- Al-doped rutile TiO$_{2}$ with 2 Al replacing Ti and 2 interstitial Li per 8 formula units, most stable configuration found, fully relaxed cell, C2 symmetry: r2SCAN+rVV10 (remark: not checked against measurements) theoretical band gap 2.72 eV